In4PAsSb2 (I-4) (+1.5% biaxial strain in the (001) plane) was studied in LDA, where its energy relative to the unstrained cell equals 2.847 meV/atom and its mean in-plane stress, positive in tension equals 1.025 GPa.
Within HSEsol, ordered Sc0.5Al0.5N (No. 166) is found to have a theoretical band gap of 1.54 eV.
Within LDA, Si2VMo2N5 (No. 160) (-0.75% [0001] uniaxial strain) is found to have a theoretical band gap of 0.00 eV.
Within PBEsol, In2GaAlS6 (R3) is found to have an electron effective mass of 0.10 m_e.